Task: estimate the vdW-DF2 result for bis(N,N'-diisopropylacetamidinato)iron adsorbed on bare Cu(111) (undissociated, 0.67 molecules/nm²) (remark: the same calculation in r2SCAN+rVV10 missed its lab check; partly dissociated, with a bond stretched by over 18%).
Answer: energy of adsorption, negative when adsorption is favorable -0.85 eV

Task: estimate the PBE0-D3(BJ)//ωB97X-D3(BJ) result for the gas-phase ion-pair formation e⁻ + Mo(NtBu)2(NH2) → Mo(NtBu)2⁺ + NH2⁻ + e⁻ (remark: not checked against measurements).
Answer: 0 K thermochemical threshold energy 9.58 eV

Q: What does PBE0-D3(BJ)//ωB97X-D3(BJ) give for Cl atom elimination from AlClI upon gas-phase electron capture to leave the AlI⁻ anion (remark: not checked against measurements)?
A: The 0 K thermochemical threshold energy is 2.60 eV.

Task: estimate the rev-vdW-DF2 result for CCCHO adsorbed on Mo(111).
Answer: shortest C–Mo bond length between adsorbate and surface 2.07 Å, shortest O–Mo bond length between adsorbate and surface 2.13 Å, length of the longest C-C bond within the adsorbed species 1.49 Å, C–H bond length in the adsorbate 1.10 Å and C–O bond length in the adsorbate 1.44 Å

Task: estimate the r2SCAN meta-GGA result for a Re_{Si} center in low quartz (SiO2) (M_tot = 1 μ_B at q = 0, M_tot = 2 μ_B at q = -1, metastable state at q = -1) (remark: such barriers missed their lab check, and real ones can be far lower).
Answer: electron capture barrier from Marcus theory (initial charge state 0) 0.01 eV and hole capture barrier from Marcus theory (initial charge state -1) 2.43 eV

Task: estimate the RPBE result for diffusion of interstitial N in Co in Fm-3m (FM state, at the energy maximum along the 3D migration path, N 4-fold coordinated to Co).
Answer: QTAIM atomic charge q(N) -0.94 e, Bader atomic volume of nitrogen 7.8 Å^3, μ(N) 0.07 μ_B and Δμ_tot relative to the defect-free crystal -3.7 μ_B

Task: estimate the RPBE//rev-vdW-DF2 result for the reaction CH3CH(CH3)OH* → CH3C(CH3)OH* + H* on Rh(111).
Answer: activation energy from the adsorbed reactant 1.10 eV and transition-state energy relative to the gas-phase reactant 1.16 eV

Q: What does PBEsol ΔSCF on HSE06 geometries give for an O atom (bonded to 2 Hf at 2.05 to 2.11 Å and 1 In at 2.16 Å; 0.7 Å into the amorphous HfO2 from the interface) in a stack of HfO2 on In-terminated InAs(001) (remark: atoms' shifts narrowly missed their lab check; one small model of the interface)?
A: The O 1s CLS vs. mean BE inside a-HfO2 is -0.51 eV, the ΔEB(O 1s, initial state) relative to the amorphous HfO2 interior mean is -0.06 eV and the final-state contribution to the O 1s core-level shift relative to the mean line inside the amorphous HfO2 is -0.45 eV.